Rh2CoRu5Ni4 (Cm) was studied in SevenNet-0 (machine-learned potential), where its arithmetic mean of the Voigt and Reuss shear moduli equals 48.07 GPa, its VRH Young's modulus equals 135.1 GPa, its largest normal-mode wavenumber at the simulation cell's Brillouin-zone center equals 242.3 cm^-1, its alloy formation enthalpy from the Amm2 parent compounds RhCo3Ni2 and RhRu3Ni2 equals 9.829 meV/atom, its Poisson's ratio (Hill) equals 0.406 and its longitudinal acoustic velocity (polycrystalline average) equals 5.280 km s⁻¹.